DFT results

LaYIrZn (F-43m), Ba substituting for La, 1 in 8 by PBEsol → unit-cell parameter a 7.074 Å, mean dopant–neighbour distance over the 8 closest atoms 3.175 Å, relative change in volume per atom 0.807 %
La3Pt4Ge2 (C2/m), (001) surface plane, 16.5 Å thick layer by PBEsol → surface energy 0.95 J/m2
In5PAs2Sb2 (Imm2) by PBEsol → Debye characteristic temperature from elastic data 225.6 K
InGa2As2Sb (Imm2) by r²SCAN → unit-cell parameter a 4.200 Å, unit-cell parameter b 12.70 Å, unit-cell edge length c 5.967 Å, mass density 5.485 g cm⁻³, ⟨dNN⟩ 2.523 Å, minimum nearest-neighbour distance 2.461 Å
MgY5Sc4 (P4/mmm), (110) surface plane, 7.3 Å thick layer by WC → vacuum work function 2.29 eV
Bi5Se8 (F-43m), (001) surface plane, 6.0 Å thick layer by PET-OMat-S (machine-learned potential) → surface energy 0.12 J/m2
Ga7AlSe7S (P3m1) by BEEF-vdW → computed widest gap in the density of states around EF 1.183 eV, computed energy gap between occupied and unoccupied states 1.183 eV
Nb2RuIr9 (P4/mmm), neutral Ru vacancy (V_{Ru}), 48-atom supercell, elemental reference states by r²SCAN (remark: doubtful) → defect formation energy 1.06 eV
Mn2Co4SiGe (P4/mmm) by WC (remark: doubtful: it includes the strain energy of another functional's geometry) → formation energy referenced to the Fm-3m phases of MnCo2Si and MnCo2Ge 1.053 meV atom⁻¹
Cu2HgSnSe2Te2 (C2), Br atom occupying a Se lattice site (Br_{Se}), on 1 of 8 sublattice sites by HSE06 (remark: doubtful: it includes the strain energy of another functional's geometry) → substitution energy 0.52 eV
In3GaTe4 (R-3m), (11-20) surface, 4.3 Å film by HSE06 → computed electronic band gap 1.07 eV
Be2CdSe3 (Cc) by HSE06 → computed electronic band gap 3.36 eV
K4Li2AsSb (Amm2) by PET-OMat-S (machine-learned potential) → Debye characteristic temperature from elastic data 206.0 K
Mg4Ag5Bi (P4/mmm), (110) surface plane, 4.8 Å thick layer by HSE06 (remark: doubtful) → mean density of states in a window of roughly ±0.2 eV centred on EF 0.346 states/eV per atom
Au2CuSn3 (P312) by r²SCAN → mean density of states in a window of roughly ±0.4 eV centred on EF 0.359 states/eV per atom
Ca2RhN2 (I4/mmm), neutral Ca vacancy, 25-atom cell, from the pure elements by PET-MAD-S 1.6 (machine-learned potential) → defect formation energy 4.68 eV